Computed values

brown phase CuNd2BaO5, (001) surface by r2SCAN → surface energy 1.31 J/m²
Cs4Li4Cu2Ga2Se5S3 (space group C2), (100) surface by r2SCAN → surface energy 0.41 J/m²
Bi2Na6O (space group R-3), (10-11) surface by r2SCAN+rVV10 (remark: perhaps lowered by a distortion) → surface energy 0.40 J/m²
Zn23SiS24 (space group Cm), (001) surface by r2SCAN (remark: perhaps lowered by a distortion) → surface energy 0.57 J/m²
Lu7AgGe4O20 (space group P-1), (02-1) surface by r2SCAN → surface energy 1.09 J/m²
Ag5Cu2Pt (space group P4/mmm), (112) surface by r2SCAN → surface energy 1.10 J/m²
KNbS2 (space group P63/mmc), (0001) surface by r2SCAN (remark: may be polar) → surface energy 1.17 J/m²
YSi3 (space group P-6m2), (0001) surface by r2SCAN+rVV10 → surface energy 0.85 J/m²
Be3Cu2O5 (space group I-4m2), (102) surface by r2SCAN+U (remark: may be polar) → surface energy 1.45 J/m²
InMgPTe (space group Pmn21), (130) surface by r2SCAN+rVV10 → surface energy 0.53 J/m²
AlLaSrGeO6 (space group P4/nmm), (310) surface by r2SCAN (remark: perhaps lowered by a distortion) → surface energy 1.41 J/m²
Bi2Cs4O5 (space group P21/m), (110) surface by r2SCAN+rVV10 → surface energy 0.27 J/m²
Mo5TaN9 (space group Cm), (021) surface by r2SCAN → surface energy 2.00 J/m²
SnMg2SiN4 (space group Pc), (010) surface by r2SCAN+rVV10 → surface energy 2.14 J/m²
MgSi4C4O (space group R3m), (0001) surface by r2SCAN+rVV10 (remark: may be polar) → surface energy 2.73 J/m²
InCuIrCoHf3Sb2 (space group P3m1), (10-13) surface, NSP calculation by r2SCAN (remark: may be polar) → surface energy 1.85 J/m²